{"formula": "gallium and scandium co-doped monoclinic Hf0.5Zr0.5O2 (P21/c) on 3.12% and 3.12% of cation sites respectively, with 1.56% of O sites vacant for charge compensation", "case": "fully relaxed Hf15Zr15GaScO63 supercell, one special quasi-random structure", "xc": "DFT (r2SCAN)", "mean static permittivity (at fixed strain)": 19.1, "lowest principal static permittivity (at fixed strain)": 16.3, "middle principal static permittivity (at fixed strain)": 19.9, "highest principal static permittivity (at fixed strain)": 21.0}
{"formula": "trigonal Cu2Al3", "sg": "#164", "case": "free-standing (10-10) slab, 1.14 nm thick,, 10-atomic-layer slab, Al termination on both surfaces, 300 K, current ∥ [1-210]", "xc": "DFT (r2SCAN)", "remark": "not checked against measurements", "ballistic conductance per width (Fermi level shifted by -0.2 eV) [G₀/nm]": 10.1, "ballistic conductance per width (Fermi level shifted by -0.1 eV) [G₀/nm]": 9.47, "ballistic conductance per width (Fermi level shifted by +0.1 eV) [G₀/nm]": 8.92, "ballistic conductance per width (Fermi level shifted by +0.2 eV) [G₀/nm]": 9.95}
{"formula": "clean InAs(110)", "case": "reaction AsH2C(CH3)3(g) → AsHC(CH3)3* + H* (dissociative adsorption; AsHC(CH3)3 goes to the In atom and H to the As atom) at two bonded surface atoms (bare In and bare As), 1.57 nm² cell", "xc": "r2SCAN+rVV10", "remark": "not checked against measurements", "adsorption energy before reaction (negative if bound) [eV]": -0.94, "reaction energy (from the separated reactants to the product) [eV]": -0.79}
{"formula": "reactant complex of the gas-phase ligand exchange InF3 + Si(CH3)3(N(CH3)2) → In(N(CH3)2)F2 + SiF(CH3)3", "case": "S = 0", "xc": "r2SCAN-D4//ωB97X-D3(BJ)", "remark": "not checked against measurements", "enthalpy at 298 K relative to the separated reactants [kJ/mol]": -163.9}
{"formula": "reaction Cu(hfac)(vtms)* → Cu(hfac)* + vtms* on Al-terminated θ-CuAl2(001) precovered with 1.6 hfac per nm²", "case": "1.83 nm² cell, hfac: hexafluoroacetylacetonate, vtms: vinyltrimethylsilane, SiC5H12", "xc": "rev-vdW-DF2", "remark": "the surface itself rearranges; the layer rearranges into a higher form than its reference, and a lower one may exist; further bonds break past the saddle", "Cu-C distance in the transition state (breaking bond) [Å]": 3.53, "magnitude of the transition state's imaginary frequency (rigid slab) [cm-1]": 63, "net Bader charge on the adsorbate in the transition state [e]": -2.64, "zero-point correction to the forward barrier [eV]": -0.05}
{"formula": "HfZrO4", "sg": "Pc", "case": "Si on Hf's site next to Sr on Hf's site, an ordered alloy, in its lowest form at each charge", "xc": "DFT (r2SCAN)", "remark": "not checked against measurements", "lowest principal value of the elastic dipole (positive if it expands the crystal) (charge -2, Fermi level at the valence band top) [eV]": -0.1, "middle principal value of the elastic dipole (positive if it expands the crystal) (charge -2, Fermi level at the valence band top) [eV]": 18.9, "highest principal value of the elastic dipole (positive if it expands the crystal) (charge -2, Fermi level at the valence band top) [eV]": 26.1}
{"formula": "amorphous In-Zn-O with In:Zn = 2:1", "case": "O atom (neighbours In at 2.21 Å (which has 5 O), In at 2.29 Å (5 O), In at 2.31 Å (5 O), In at 2.39 Å (5 O); 1.84 Å from the defect) at an O vacancy (charge +2; the missing O was bonded to 4 In and 1 Zn; nearest metals In at 2.3 Å, In at 2.3 Å, Zn at 2.4 Å, In at 2.4 Å and In at 2.5 Å), broadening width 1 eV, energies corrected to reproduce the experimental peak in ZnO", "xc": "r2SCAN with a full core hole", "remark": "such values missed their lab check; a learned potential made the glass", "onset of the O K-edge absorption (where the cross-section reaches 0.25 Mb) [eV]": 531.09, "centroid of the O K-edge absorption (over 528 to 548 eV) [eV]": 537.82, "peak energy of the O K-edge absorption (1st of 3 peaks) [eV]": 532.3, "peak energy of the O K-edge absorption (2nd of 3 peaks) [eV]": 537.6, "peak energy of the O K-edge absorption (3rd of 3 peaks) [eV]": 543.0}
{"formula": "tetragonal Os2Al3", "sg": "#139", "case": "free-standing (101) slab, 0.67 nm thick,, 11 atomic layers, symmetric Al termination, as-cut d_12 = 0.59 Å to the subsurface Al layer, T = 300 K, I ∥ [1-1-1]", "xc": "PBEsol + non-self-consistent spin-orbit coupling on rescaled r2SCAN geometries", "remark": "not checked against measurements", "ballistic conductance per width (Fermi level shifted by -0.2 eV) [G₀/nm]": 2.90, "ballistic conductance per width (Fermi level shifted by -0.1 eV) [G₀/nm]": 3.12, "ballistic conductance per width (Fermi level shifted by +0.1 eV) [G₀/nm]": 2.64, "ballistic conductance per width (Fermi level shifted by +0.2 eV) [G₀/nm]": 2.10}
{"formula": "bilayer of GaSe-type GaInSe2 (Se-Ga-In-Se from the bottom) in AbbA CbbC stacking", "case": "registry given bottom first, anions in caps", "xc": "rev-vdW-DF2 with spin-orbit coupling", "remark": "not checked against measurements", "valence band maximum relative to the vacuum above (at 0.19 of the way from Γ to K) [eV]": -5.893, "share of the valence band maximum on layer 1 from the bottom [%]": 38, "share of the valence band maximum on layer 2 from the bottom [%]": 62, "conduction band minimum relative to the vacuum above (at Γ) [eV]": -5.018, "share of the conduction band minimum on layer 1 from the bottom [%]": 59, "share of the conduction band minimum on layer 2 from the bottom [%]": 41}
{"formula": "bare GaN(10-10)", "case": "surface Ga atom (bonded to 3 N, and to O of the adsorbate; 0.1 Å below the adsorbate-free surface's top heavy atom) beside reacted AlMe2(OiPr) (split into C4H10AlO (on Ga and N) and CH3 (on Ga)), coverage 1.01 per nm²", "xc": "r2SCAN+rVV10", "remark": "other products may be lower", "shortest bond length Ga-N [Å]": 1.84, "longest bond length Ga-N [Å]": 1.95, "bond length Ga-O (to the adsorbate) [Å]": 2.02}
{"formula": "trigonal Pt2Al3", "sg": "#164", "case": "isolated [10-10] nanowire with a diameter of 0.65 nm, made, 15 atoms per unit cell, composition Al9Pt6", "xc": "DFT (r2SCAN)", "remark": "partly reconstructed from the ideal cut", "mean change in bond length on relaxing from the ideal cut [%]": 1.2, "largest distance between nuclei across the wire [Å]": 5.0}
{"formula": "AlH(CH3)2* → AlH(CH3)* + CH3* step on Al-terminated Al3Ti(110) already holding 3.6 N(CH3)2* per nm²", "case": "slab area 1.4 × 10⁻¹⁴ cm² per cell", "xc": "harmonic transition-state theory on r2SCAN+rVV10//rev-vdW-DF2", "remark": "the same calculation in rev-vdW-DF2 missed its lab check on clean surfaces' barriers; the saddle has no imaginary mode on a rigid slab; the layer rearranges into a higher form than its reference, and a lower one may exist; any barrier to entering the layer is left out", "log10 of the reaction probability per collision from the gas (300 °C, if the layer doesn't block it)": 0.0}
{"formula": "gaseous As(NEtMe)2(OH)", "case": "name: bis(ethylmethylamino)(hydroxy)arsine", "xc": "ωB97X-D3(BJ)", "Hirshfeld charge on the As atom [e]": 0.36, "least positive Hirshfeld charge on one ethylmethylamido ligand [e]": -0.11, "most positive Hirshfeld charge on one ethylmethylamido ligand [e]": -0.08, "Hirshfeld charge on the hydroxo ligand [e]": -0.17}
{"formula": "gaseous NbCl4(NHtBu)⁺", "case": "doublet, cation of: (tert-butylamido)tetrachloroniobium", "xc": "ωB97X-D3(BJ)", "remark": "the ion is at best metastable", "shortest Nb-Cl distance (center to ligand) [Å]": 2.209, "longest Nb-Cl distance (center to ligand) [Å]": 2.280, "Nb-N distance [Å]": 2.139, "smallest Cl-Nb-Cl angle [degrees]": 97, "largest Cl-Nb-Cl angle [degrees]": 154, "smallest Cl-Nb-N angle [degrees]": 77}
{"formula": "gas-phase oxidative addition Ir(acac)(cod) + N2H4 → Ir(acac)(NH2)2(cod)", "case": "acac: acetylacetonate, cod: 1,5-cyclooctadiene", "xc": "ωB97X-D3(BJ)", "remark": "spin-contaminated", "activation entropy at 298 K and 1 bar (from separated reactants, singlet path) [J/(mol K)]": -174.0, "zero-point contribution to the activation enthalpy (from separated reactants, singlet path) [kJ/mol]": -3.6}
{"formula": "bare Cu(100) surface", "case": "Cl atom (bonded to 4 Cu of the surface) of the adsorbed product of the step WCl5 → WCl4* + Cl*, at a coverage of 0.99/nm²", "xc": "r2SCAN on r2SCAN+rVV10 geometries", "remark": "may be in another magnetic state; the product may have lower forms", "Bader charge of Cl (ground state) [e]": -0.56, "Bader charge of Cl (with the core hole, counting its charge) [e]": -0.04, "adsorbate's gain of Bader electrons with the core hole (which overstates the charge transfer)": 0.62}